Calculated properties

When In2BiS in R-3m is calculated with DFT (LDA), the theoretical energy gap is 0.0 eV.
We ran DFT-HSE06 on Pb2CdSn2S5 in R-3m and found that its theoretical energy gap is 0.6 eV.